Computed values

r2SCAN gives Cu$_{2}$HfVO$_{4}$ in P4/mmm, tetragonal a net spin moment of 0.32 μ_B/atom.
PBEsol gives MnFe$_{2}$Co$_{4}$Ni$_{5}$ in Pmmm, orthorhombic (+3.6% [001] uniaxial strain, lateral dimensions fixed) a net spin moment of 1.43 μ_B/atom.